DFT results

At the r2SCAN level, Cu₃Mg₂Zn [R-3m] shows a density of states within about 0.2 eV of the Fermi energy of 0.372 states/eV per atom, a Drude plasma energy ħω_p averaged over directions of 7.636 eV, an ωp (basal plane) of 7.351 eV, an intraband plasma frequency ωp (E ∥ c) of 8.175 eV, an orientation-averaged ρλ product of 8.441 10⁻¹⁶ Ω m² and a product of resistivity and electron mean free path in the ab plane of 8.993 10⁻¹⁶ Ω m².

According to r2SCAN, F₆HgNa₃ [R3] (external pressure of 12 GPa) (remark: doubtful: the average over energy may be far from the value at the Fermi level itself, and can even change the other way) has a density of states within about 0.2 eV of the Fermi energy of 0.935 states/eV per atom.

At the PBEsol level, AlAs₂Ga₂N [Cm] shows a density of states within about 0.2 eV of the Fermi energy of 0.035 states/eV per atom, a GH of 50.41 GPa, an E_VRH of 127.5 GPa, a Hill-averaged Poisson ratio of 0.265, a longitudinal wave speed cL in a polycrystal of 5.599 km s⁻¹ and an isotropic aggregate VS of 3.167 km s⁻¹.

At the HSE06 level, γ-molybdenum monocarbide [P-6m2] (biaxially strained by +1% in the (0001) plane) shows a density of states within about 0.2 eV of the Fermi energy of 0.160 states/eV per atom, a Fermi-surface average of vF of 6.294 10⁵ m/s, a strain energy Es of 5.587 meV atom⁻¹ and an average in-plane normal stress (+ tensile, − compressive) of 8.615 GPa.

According to LDA (VWN), BSTa [R-3m] has a density of states within about 0.2 eV of the Fermi energy of 0.171 states/eV per atom.

According to r2SCAN, Bi2Te3-type indium(III) telluride has a density of states within about 0.2 eV of the Fermi energy of 0.231 states/eV per atom.

According to HSE06, Al₂NiRh [Cm] has a density of states within about 0.2 eV of the Fermi energy of 0.276 states/eV per atom and a Fermi-surface average of vF of 6.776 10⁵ m/s.

According to r2SCAN+SOC, N₂TaTi [Cmc2₁] has a density of states within about 0.2 eV of the Fermi energy of 0.613 states/eV per atom.

At the r2SCAN level, Nb₃Ti₅ [P4/mmm] shows a density of states within about 0.2 eV of the Fermi energy of 1.690 states/eV per atom.

According to r2SCAN+rVV10+SOC, B₂La₂NiPdRh₄ [I4/mmm] has a density of states within about 0.2 eV of the Fermi energy of 0.155 states/eV per atom.

At the r2SCAN+SOC level, LaNRh₂Si₂ [I4/mmm] (biaxially strained by +1.5% in the (100) plane) shows a density of states within about 0.2 eV of the Fermi energy of 0.347 states/eV per atom, a strain energy Es of 6.219 meV atom⁻¹ and an average in-plane normal stress (+ tensile, − compressive) of 4.132 GPa.

At the TPSS level, Ru₃Si₂W [P4/mmm] shows a density of states within about 0.2 eV of the Fermi energy of 0.369 states/eV per atom.

According to HISS, Ti2MoAlN2 [Imm2] (at 8 GPa) (remark: doubtful: the cell may not be fully relaxed) has a density of states within about 0.2 eV of the Fermi energy of 0.460 states/eV per atom.

According to HSE06, Mo4Si2CN [P-3m1] (on the lattice of Ti4Si2CN) has a density of states within about 0.2 eV of the Fermi energy of 0.719 states/eV per atom.

According to rVV10, NTaV [P-3m1] has a density of states within about 0.2 eV of the Fermi energy of 0.639 states/eV per atom.

At the AM05 level, BiInO₂Y₆ [Fm-3m] (uniaxially strained by -0.5% along [110]) shows a density of states within about 0.2 eV of the Fermi energy of 0.914 states/eV per atom.

At the AM05 level, HfP₃Y₂ [P-3m1] shows a density of states within about 0.2 eV of the Fermi energy of 0.256 states/eV per atom.

At the PBEsol level, ordered Ti₀.₅Zr₀.₅MoSi [I4mm] shows a density of states within about 0.2 eV of the Fermi energy of 0.594 states/eV per atom, a stiffness matrix element C11 of 189.5 GPa, a stiffness matrix element C12 of 200.7 GPa, a stiffness matrix element C13 of 125.7 GPa, a stiffness matrix element C33 of 332.4 GPa and a stiffness matrix element C44 of 72.45 GPa.

According to HSE06, C15 Cr₂Nb ((001) biaxial strain, ε∥ = +1.5%, ε⊥ = 0) has a density of states within about 0.2 eV of the Fermi energy of 0.580 states/eV per atom, a strain energy Es of 9.939 meV atom⁻¹ and an average in-plane normal stress (+ tensile, − compressive) of 7.407 GPa.

According to r2SCAN, L12 TiAl3 [Pm-3m] (+0.5% biaxial strain in the (001) plane) has a density of states within about 0.2 eV of the Fermi energy of 0.555 states/eV per atom, a Fermi-surface average of vF of 5.383 10⁵ m/s, a strain energy Es of 0.594 meV atom⁻¹ and an average in-plane normal stress (+ tensile, − compressive) of 1.178 GPa.

According to HSE06, Au₂Cd₂La [I4/mmm] (fixed LaAu₂Ag₂ cell) has a density of states within about 0.2 eV of the Fermi energy of 0.391 states/eV per atom.

According to MS2, Ca2AlSi3 [Imm2] has a density of states within about 0.2 eV of the Fermi energy of 0.281 states/eV per atom.

At the r2SCAN level, TiHf2B6 [P6/mmm] (on the lattice of ScHf2B6) shows a density of states within about 0.2 eV of the Fermi energy of 0.115 states/eV per atom.

According to optB88-vdW, Au2Al [C2/m] has a density of states within about 0.2 eV of the Fermi energy of 0.250 states/eV per atom.

At the PBEsol level, ordered TaGe₀.₂₅Sn₀.₇₅ [P-43m] (remark: doubtful) shows a density of states within about 0.2 eV of the Fermi energy of 1.016 states/eV per atom.

According to r2SCAN, TiSi2-type titanium digermanide (uniaxially strained by -0.5% along [001]) has a density of states within about 0.2 eV of the Fermi energy of 0.329 states/eV per atom, a strain energy Es of 0.303 meV atom⁻¹ and a σ (uniaxial, tension positive) of -1.489 GPa.

At the AM05 level, CaSb₂Ti [R3m] shows a density of states within about 0.2 eV of the Fermi energy of 0.441 states/eV per atom and a Fermi-surface average of vF of 3.871 10⁵ m/s.

According to rev-vdW-DF2, GaTi [P4/mmm] (remark: doubtful) has a density of states within about 0.2 eV of the Fermi energy of 0.882 states/eV per atom.

At the HSE12s level, O₂SbSc₆Ta [Fm-3m] shows a density of states within about 0.2 eV of the Fermi energy of 1.054 states/eV per atom, a GH of 37.13 GPa, an E_VRH of 100.1 GPa, a stiffness matrix element C11 of 145.1 GPa, a stiffness matrix element C12 of 92.24 GPa and a stiffness matrix element C44 of 46.63 GPa.

At the vdW-DF level, Ca₂LaNiSr [P4/mmm] shows a density of states within about 0.2 eV of the Fermi energy of 0.762 states/eV per atom.

According to HSE12s, MnFeGa [I4mm] has a density of states within about 0.2 eV of the Fermi energy of 0.512 states/eV per atom, a spin polarization P close to the Fermi level of -55.67 % and a highest spin magnetic moment among all atomic sites of 4.168 μB.

At the r2SCAN level, BaLaTe2 [R-3m] (+2% biaxial strain in the (0001) plane) shows a density of states within about 0.2 eV of the Fermi energy of 0.540 states/eV per atom, a Fermi-surface average of vF of 4.989 10⁵ m/s, a strain energy Es of 5.306 meV atom⁻¹ and an average in-plane normal stress (+ tensile, − compressive) of 1.089 GPa.